hexagonal CuAgSr (11-20) in P-6m2, 8.9 Å thick layer / HSE / density of states within about 0.2 eV of the Fermi level: 0.415 states/eV per atom
tetragonal Ni5Ir4 in I4/mmm / r²SCAN-L / density of states within about 0.2 eV of the Fermi level: 1.566 states/eV per atom